Q: What does r2SCAN+rVV10 give for NaGd2O2 (I4/mmm)?
A: The formation energy from the elements is -2.40 eV/atom.

Experimentally, SnCl2 (Pnma) has a density of 3.9 g/cm³ (orthorhombic) and a cohesive energy of 3.13 eV per atom (heats of formation).
Task: estimate the r2SCAN+rVV10 result for cotunnite-type SnCl2 (Pnma).
Answer: crystal density 4.01 g/cm^3, energy above the lowest-energy combination of other phases -232 meV atom⁻¹ and atomisation energy per atom 3.25 eV/atom

Q: What does PBEsol give for Mg2 Pt2 Rh1(1 0 5) (I4/mmm)?
A: The surface formation energy is 1.48 J/m2.

Q: What does r2SCAN give for La4 Li1 Tl3 (Im-3m)?
A: The maximum atomic magnetic moment μ_max is 0.21 μB, the volume magnetization μ_0M is 0.08 T, the absolute DOS spin polarization at E_F is 31 % and the ferromagnetic stabilization energy relative to the lowest competing magnetic order is 17 meV per magnetic atom.